Computed values

r2SCAN meta-GGA predicts that antiperovskite Ca3OPb (space group Pm-3m, no. 221) has a theoretical bandgap energy of 0.19 eV.
r2SCAN meta-GGA gives a neutral vacancy on the Ni sublattice in Ni4Pt2W3 (space group P21/m, no. 11) (at the Ni-rich extreme) a ΔEf of 1.76 eV.
r2SCAN meta-GGA gives As4CdMg (space group P2221, no. 17) a total magnetic moment per atom of 0.00 μ_B/atom.
r2SCAN meta-GGA predicts that Zr4Mo3C2N2 (space group I4/mmm) has a formation enthalpy of -1.06 eV/atom.
r2SCAN+rVV10 gives Be7Hg32RhSe40 (space group P-4, no. 81) a ρ_calc of 7.72 g cm⁻³, a formation energy with respect to competing phases of 55 meV/atom, a cohesive energy of 2.39 eV/atom and an electronic density of states at the Fermi level N(EF) of 0.01 per eV per atom.
r2SCAN meta-GGA predicts that Co2MnV (space group Fm-3m, no. 225) has an average volume per atom of 11.9 Å³ per atom.
r2SCAN meta-GGA gives Ba2Sc6Te9 (space group P-62m, no. 189) (remark: the magnetic order is undecided) a total magnetic moment per atom of 0.00 μ_B/atom.
r2SCAN meta-GGA predicts that Cr2N6Sr5 (space group C2/c, no. 15) has a maximum on-site magnetic moment of 0.92 Bohr magnetons, a net magnetization of 0.00 T and an energetic preference for ferromagnetism over the lowest-lying alternative ordering of -72 meV per magnetic atom.
r2SCAN meta-GGA predicts that silver orthovanadate (Ag3VO4) (space group P-43n, no. 218) has a ρ_calc of 6.41 g cm⁻³ and a cohesive energy of 4.31 eV/atom.
r2SCAN meta-GGA gives C15LiNb12S6Ta6 (space group P-31m, no. 162) an average volume per atom of 13.0 Å³ per atom.
r2SCAN meta-GGA gives O6ScTaYb2 (space group P21/c, no. 14) a total magnetic moment per atom of 0.00 μ_B/atom.
HSE06 hybrid DFT predicts that GeN8RaSi5 (space group Pmn21, no. 31) has a total magnetic moment per atom of 0.00 μ_B/atom.
HSE06 hybrid DFT predicts that CuRhS3Sr (space group P-31m, no. 162) has a theoretical bandgap energy of 1.62 eV.
HSE06 hybrid DFT gives CdMg4Te5 (space group I-4, no. 82) a theoretical smallest direct band-gap energy Eg,dir of 2.95 eV.
r2SCAN+D4 predicts that Hf2Te3 (space group P3m1, no. 156) has a bulk modulus K of 37 GPa.
r2SCAN meta-GGA predicts that MgNiPt2 (space group P4/mmm) has a maximum on-site magnetic moment of 0.90 Bohr magnetons, a net magnetization of 0.25 T, a magnitude of the spin polarisation of the Fermi-level density of states of 46 % and an energetic preference for ferromagnetism over the lowest-lying alternative ordering of 35 meV per magnetic atom.
r2SCAN meta-GGA gives MgPt2Si (space group P63/mmc, no. 194) a ρ_calc of 11.57 g cm⁻³, a formation energy with respect to competing phases of 45 meV/atom, a cohesive energy of 5.23 eV/atom and an electronic density of states at the Fermi level N(EF) of 0.33 per eV per atom.
r2SCAN meta-GGA gives Ba3O7Te2 (space group C2/c, no. 15) a ⟨γ⟩_Wulff of 0.41 J/m^2, a flatness of the equilibrium crystal habit of 1.02, an elongation of the equilibrium morphology of 1.24, a particle sphericity from the Wulff construction of 0.94 and a formation energy of a 5 nm nanoparticle of -2.110 eV/atom.
r2SCAN meta-GGA gives Ni2Pt (space group P4/mmm) a bulk modulus K of 227 GPa.
r2SCAN meta-GGA gives the (112) surface of Zr2Ge3 (space group Pmmn) a work function φ of 4.23 eV.
r2SCAN+rVV10 predicts that Ca3SiO4(O2) (space group Pnma) (no spin) has a ρ_calc of 3.16 g cm⁻³ and a cohesive energy of 5.84 eV/atom.
r2SCAN+rVV10 gives As3Sn (space group R-3m, no. 166) a ⟨γ⟩_Wulff of 0.52 J/m^2, a largest {hkl} Wulff area fraction of 40 %, a flatness of the equilibrium crystal habit of 1.78, an elongation of the equilibrium morphology of 1, a particle sphericity from the Wulff construction of 0.87 and a formation energy of a 5 nm nanoparticle of 0.048 eV/atom.
r2SCAN meta-GGA gives NaLa2TaO6 (space group P21/c) a bulk modulus K of 109 GPa.
r2SCAN meta-GGA predicts that CaIrSc (space group P4/nmm, no. 129) has a ρ_calc of 6.59 g cm⁻³, a formation energy with respect to competing phases of 59 meV/atom, a cohesive energy of 5.10 eV/atom and an electronic density of states at the Fermi level N(EF) of 0.33 per eV per atom.